Simulation summary

NiIr11PtCdSn12Bi2 in #156 by r²SCAN (remark: with most of the surface rearranged) -> elongation of the equilibrium shape 1, flatness of the equilibrium shape 3.39, share of the equilibrium shape on its main form of face 65 %, mean surface energy of the equilibrium shape 0.62 J/m², formation energy of a 5 nm particle -0.082 eV per atom, sphericity of the equilibrium shape 0.69
Sc3Hf5N8 in #166 by r²SCAN -> elongation of the equilibrium shape 1, flatness of the equilibrium shape 1, mean surface energy of the equilibrium shape 1.60 J/m², formation energy of a 5 nm particle -1.891 eV per atom
Sr3Au2 in #148 by r2SCAN+rVV10 -> elongation of the equilibrium shape 1.08, flatness of the equilibrium shape 1, share of the equilibrium shape on its main form of face 33 %, mean surface energy of the equilibrium shape 0.62 J/m², formation energy of a 5 nm particle -0.501 eV per atom, sphericity of the equilibrium shape 0.96
La4Ni3Ir in #44 by r²SCAN -> elongation of the equilibrium shape 1.04, flatness of the equilibrium shape 1.34, share of the equilibrium shape on its main form of face 40 %, mean surface energy of the equilibrium shape 0.85 J/m², formation energy of a 5 nm particle -0.243 eV per atom, sphericity of the equilibrium shape 0.90